DFT results

| Crystal | Space group | System | Method | Remark | Energy relative to the unstrained structure [meV per atom] |
|---|---|---|---|---|---|
| Ge2Sb2SeTe4 | Cm | -4.5% biaxial strain in the (010) plane, other dimensions held | PBEsol | doubtful | 40.73 |